First-principles data

crystal, space group, method, volume per atom [A^3/atom]
Ba2Fe(BO3)2, P-1, r2SCAN+U, 12.8
YInS2, "R3m, #160", r2SCAN+rVV10, 25.5
Ca2NF, "R-3m, #166", r²SCAN, 15.3
K2SrSnSe4, "I-42m, #121", r2SCAN+rVV10, 29.4
ordered Mg0.5Cd0.5O, "R3m, #160", r²SCAN, 13.9
Sc2GeC, P63/mmc, r²SCAN, 16.6
Ca2Cu3Zn4Al, "P-4m2, #115", r²SCAN, 17.7
Ba2Pd6AgB, "R-3m, #166", r²SCAN, 20.2